| crystal | space group | method | result |
|---|---|---|---|
| cubic Br6Rb2RhTl | Fm-3m, no. 225 | r2SCAN with spin–orbit coupling | valence spin splitting 0.00 meV; valence spin splitting coefficient α 0.00 eV Å; conduction spin splitting 0.00 meV; conduction spin splitting coefficient α 0.00 eV Å |
| tetragonal Al2YZn9 | I41/amd, no. 141 | DFT (r2SCAN) | energy of formation -0.18 eV/atom |
| cubic gadolinium hexaboride | Pm-3m, no. 221 | DFT (r2SCAN) | plasma frequency 4.92 eV; rms Fermi velocity 7.80 ×10⁵ m/s; resistivity times mean free path 16.4 ×10⁻¹⁶ Ω m² |
| triclinic BiCaO5P | P-1, no. 2 | DFT (r2SCAN) | elastic constant (C44) 38.8 GPa; elastic constant (C55) 34.9 GPa; elastic constant (C66) 35.0 GPa; elastic constant (C14) 1.3 GPa; elastic constant (C15) -1.7 GPa; elastic constant (C16) 10.5 GPa |
| monoclinic Co2Ga4Y3 | C2/m, no. 12 | DFT (r2SCAN) | mean Bader basin volume (Y) 16.3 Å³; mean Bader basin volume (Co) 17.7 Å³; mean Bader basin volume (Ga) 22.8 Å³ |
| C12H12F4O8Zn | P-1 | r2SCAN+rVV10 | energy of formation -0.74 eV/atom |
| tetragonal Zn3Zr4 | I4/mmm, no. 139 | DFT (r2SCAN) | net moment 0.08 μB/atom |
| hexagonal AlNi3Zr2 | P63/mmc, no. 194 | DFT (r2SCAN) | bulk modulus 159 GPa |
| monoclinic Ag2CoSc8 | C2/m, no. 12 | DFT (r2SCAN) | bulk modulus 69 GPa |
| NiCr7O12 | R3c | r2SCAN+U | magnetisation 0.17 T; spin polarisation at Fermi level 23 % |
| orthorhombic Br8PbSr3 | C222, no. 21 | r2SCAN+rVV10 shifted to the HSE06 gap | refractive index at 589 nm (along a) 1.82; refractive index at 589 nm (along b) 1.83; refractive index at 589 nm (along c) 1.85 |
| orthorhombic O10Sn3Ti2 | Cmm2, no. 35 | DFT (r2SCAN) | mean electron mass 2.10 m_e |
| ZrS3 | P21/m | r2SCAN with spin–orbit coupling | valence spin splitting 0.00 meV; valence spin splitting coefficient α 0.00 eV Å; conduction spin splitting 0.00 meV; conduction spin splitting coefficient α 0.00 eV Å |
| La6CP2Se3 | C2/m | r2SCAN+rVV10 | interband ε2 (0.5 eV) 5.1; interband ε2 (0.75 eV) 3.0; interband ε2 (1 eV) 1.8; interband ε2 (1.25 eV) 2.0; interband ε2 (1.5 eV) 2.8; interband ε2 (2 eV) 2.2 |
| monoclinic Ag9Pd3Sr | C2/m, no. 12 | DFT (r2SCAN) | width of hyperbolic range 0.00 eV; mean interband ε2 from 800 to 2500 nm 32 |
| triclinic Br10NiPm6 | P-1, no. 2 | r2SCAN+rVV10 | energy of formation -1.80 eV/atom |
| Ba2Pt6GeB | R-3m | DFT (r2SCAN) | states at the Fermi level per eV per atom of its element (Ba 5d) 0.17; states at the Fermi level per eV per atom of its element (Pt 5d) 0.18; states at the Fermi level per eV per atom of its element (Ge 4s) 0.010; states at the Fermi level per eV per atom of its element (Ge 4p) 0.18; states at the Fermi level per eV per atom of its element (B 2p) 0.21 |
| Ba2CoIrGa6 | R-3m | DFT (r2SCAN) | states at the Fermi level 0.26 per eV per atom |
| CaY5In6 | Immm | DFT (r2SCAN) | absorption of a small sphere in water (400 to 700 nm) 14 μm²/μm³; absorption of a small sphere in water (700 to 1350 nm) 4.1 μm²/μm³ |
| monoclinic InLa2O6Sc | P21/c, no. 14 | DFT (r2SCAN) | electron density of states mass 2.4 m_e; effective density of conduction states at 300 K 9.2e+19 per cm³; distance to the next conduction band 0.03 eV; hole mass 1.4 m_e; hole density of states mass 1.3 m_e; effective density of valence states at 300 K 3.8e+19 per cm³ |
| trigonal C3N3S2Ti8 | P-3m1, no. 164 | DFT (r2SCAN) | field gradient Vzz (S) 3.42 ×10²¹ V/m²; field gradient's asymmetry (S) 0.00; quadrupole coupling size (S) 5.74 MHz; highest NQR line (S) 2.87 MHz |
| orthorhombic CdCoO4Sn | Imma, no. 74 | r2SCAN+U | mean electron mass 0.26 m_e |
| hexagonal CaRu2Zn3 | P6/mmm, no. 191 | DFT (r2SCAN) | states at the Fermi level 0.35 per eV per atom |
| RaNbF6 | C2/m | DFT (r2SCAN) | site moments (Nb) 0.48 μB |